{"compound": "full-Heusler Na2TlSb", "system": "(111) slab", "method": "r²SCAN+rVV10", "surface energy σ [J m-2]": 0.4}
{"compound": "Al1 Pd1 Y2", "space_group": "P4/mmm", "system": "(101) slab", "method": "DFT (r2SCAN)", "remark": "perhaps lowered by a distortion", "surface energy σ [J m-2]": 1.3}
{"compound": "C1 Cl5 Gd4", "space_group": "C2/m", "system": "(100) slab", "method": "DFT (r2SCAN)", "surface energy σ [J m-2]": 0.2}
{"compound": "Al1 Fe8 Sc3", "space_group": "R3m", "system": "(02-21) slab", "method": "DFT (r2SCAN)", "surface energy σ [J m-2]": 2.2}
{"compound": "Ba2 Cd1 Cu1", "space_group": "P6_3/mmc", "system": "(0001) slab", "method": "r²SCAN+rVV10", "surface energy σ [J m-2]": 0.3}
{"compound": "Au31 In1 S16", "space_group": "R-3m", "system": "(0001) slab", "method": "DFT (r2SCAN)", "remark": "perhaps lowered by a distortion", "surface energy σ [J m-2]": 0.5}
{"compound": "La1 O4 V1", "space_group": "P2_1/c", "system": "(110) slab", "method": "DFT (r2SCAN)", "surface energy σ [J m-2]": 0.5}
{"compound": "Ba1 O4", "space_group": "C2/c", "system": "(001) slab", "method": "DFT (r2SCAN)", "surface energy σ [J m-2]": 0.3}
{"compound": "Ca3CuAg", "space_group": "Pmc21", "system": "(011) surface", "method": "r²SCAN+rVV10", "surface energy σ [J m-2]": 0.8}
{"compound": "A15 Nb3Au", "system": "(221) slab", "method": "r²SCAN+rVV10", "surface energy σ [J m-2]": 2.7}
{"compound": "As4 Cd2 Si1 Sn1", "space_group": "I-4", "system": "(211) slab", "method": "r²SCAN+rVV10", "surface energy σ [J m-2]": 0.8}
{"compound": "Ge3 La2 Rh1", "space_group": "P6/mmm", "system": "(11-21) slab", "method": "DFT (r2SCAN)", "surface energy σ [J m-2]": 1.1}